Computed values

We ran LAK on r²SCAN geometries on F-43m GaAs with [Hf_Ga] = 1.4×10²¹ cm⁻³ (6.25% of Ga sites) (neutral dopants on a regular lattice, r2SCAN cell of the dopant-free crystal, SOC off) (remark: not checked against measurements) and found that its mean energy of the second-lowest minority-spin hafnium d level in the conduction band above the valence band maximum is 4.52 eV, its second-lowest minority-spin Hf d conduction-band level, bottom above the VBM is 4.13 eV, its E_top of the second-lowest minority-spin Hf-d resonance in the conduction band, relative to the valence-band maximum is 4.84 eV, its filling of the second-lowest minority-spin Hf d level in the conduction band is 0.0 % and its Hf share of the second-lowest minority-spin Hf d level in the conduction band is 32 %.